monoclinic GaCuSSe (Cc), (010) facet, 3.9 Å film by PET-OMAD-S (machine-learned potential) → surface energy 0.36 J/m²
rhombohedral ordered ZnSe<sub>0.8</sub>Te<sub>0.2</sub> (R3m), (11-20) facet, 6.0 Å film by PBEsol (remark: doubtful: it includes the strain energy of another functional's geometry) → surface energy 0.47 J/m²
tetragonal CoMo (P4/mmm), (101) facet, 8.5 Å film by AM05 (remark: doubtful: it includes the strain energy of another functional's geometry) → surface energy 3.10 J/m²
orthorhombic BaLi<sub>2</sub>Si (Pmmn), (100) facet, 9.3 Å film by PBE → surface energy 0.60 J/m²
PtCu2 (Immm), (010) surface, 9.2 Å film by MACE-MPA-0 (machine-learned potential) → surface energy 1.56 J/m²
tetragonal BiCuAu (P4/nmm), (100) facet, 8.4 Å film by PBEsol → surface energy 0.76 J/m²
BaMg2Tl (Fm-3m), (110) surface, 10.8 Å film by PET-OMat-S (machine-learned potential) → surface energy 0.25 J/m²
orthorhombic TiHfGe<sub>2</sub>Si<sub>2</sub> (F222), (110) facet, 4.3 Å film by PET-OMat-S (machine-learned potential) → surface energy 1.08 J/m²
Pd4S (P-421c), (100) surface, 5.1 Å film by PBEsol → surface energy 1.23 J/m²
HfZr4N5 (Immm), (010) surface, 4.5 Å film by PBEsol → surface energy 1.66 J/m²
Fe2CoO3 (I4/mmm), (001) surface, 19.0 Å film by PBE (remark: doubtful: it includes the strain energy of another functional's geometry) → surface energy 0.53 J/m²
InGaS3 (C2/m), (110) surface, 11.0 Å film by LDA (remark: doubtful: it includes the strain energy of another functional's geometry) → surface energy 0.81 J/m²
monoclinic ordered Ge<sub>0.5</sub>Si<sub>0.5</sub>O<sub>2</sub> (P2<sub>1</sub>), (001) facet, 7.0 Å film by PET-OMAD-S (machine-learned potential) → surface energy 1.55 J/m²
tetragonal GaSb (I-4m2), (100) facet, 5.4 Å film by PBEsol (remark: doubtful) → surface energy 0.29 J/m²
4H-Ag (P63/mmc), (0001) surface, 11.7 Å film by r²SCAN+D3(BJ) (remark: doubtful: it includes the strain energy of another functional's geometry) → surface energy 1.29 J/m² [experimental value: Ag (Fm-3m): mean surface energy = 1.14 J/m²]
1T-PdTe<sub>2</sub>, (10-10) facet, 7.0 Å film by r²SCAN+rVV10 (remark: doubtful: it includes the strain energy of another functional's geometry) → surface energy 0.48 J/m²
zinc-blende CdS, (110) facet, 16.5 Å film by Stillinger-Weber (force field) → surface energy 0.92 J/m²
orthorhombic PdS<sub>2</sub> (Pbca), (010) facet, 11.2 Å film by PET-OMAD-S (machine-learned potential) → surface energy 0.68 J/m²
Ca4PAsI2 (C2/m), (010) surface, 10.9 Å film by PET-MAD-S 1.6 (machine-learned potential) → surface energy 0.77 J/m²
hexagonal Rh<sub>3</sub>W (P6<sub>3</sub>/mmc), (0001) facet, 6.5 Å film by MACE-MPA-0 (machine-learned potential) → surface energy 2.23 J/m²
monoclinic ordered Sc<sub>0.8</sub>Al<sub>0.2</sub>N (C2/m), (100) facet, 18.0 Å film by PET-OMat-S (machine-learned potential) → surface energy 3.05 J/m²
cubic NiCu<sub>3</sub> (Pm-3m), (111) facet, 4.1 Å film by AM05 → surface energy 2.24 J/m²
rhombohedral TaTiCN (R3m), (11-20) facet, 7.7 Å film by BLYP (remark: doubtful: it includes the strain energy of another functional's geometry) → surface energy 2.60 J/m²
MgCdS2 (R3m), (11-20) surface, 6.1 Å film by LDA (remark: doubtful: it includes the strain energy of another functional's geometry) → surface energy 0.67 J/m²
rhombohedral WLa<sub>2</sub>O<sub>6</sub> (R-3), (11-20) facet, 12.8 Å film by MACE-MPA-0 (machine-learned potential) → surface energy 0.79 J/m²
CsCl-type RhMn, (110) facet, 4.2 Å film by PET-OMat-S (machine-learned potential) → surface energy 1.94 J/m²
rock-salt LaSe (Fm-3m), (110) facet, 12.8 Å film by rev-vdW-DF2 (remark: doubtful: it includes the strain energy of another functional's geometry) → surface energy 1.07 J/m²
alpha-Cr, (111) facet, 4.9 Å film by LDA (VWN) (remark: doubtful: it includes the strain energy of another functional's geometry) → surface energy 3.99 J/m² [experimental value: Cr (Im-3m): mean surface energy = 2.3 J/m² (solid at melting point)]
rock-salt BaO (Fm-3m), (001) surface, 13.7 Å film by LDA (remark: doubtful: it includes the strain energy of another functional's geometry) → surface energy 0.48 J/m²
tetragonal NbTaN (P4/nmm), (100) facet, 7.8 Å film by PBEsol → surface energy 2.67 J/m²
orthorhombic VTiO<sub>4</sub> (Cmmm), (100) facet, 9.7 Å film by PBE (remark: doubtful: it includes the strain energy of another functional's geometry) → surface energy 0.61 J/m²
rutile SnO2 (P42/mnm), (100) surface, 11.9 Å film by LDA (remark: doubtful: it includes the strain energy of another functional's geometry) → surface energy 1.56 J/m²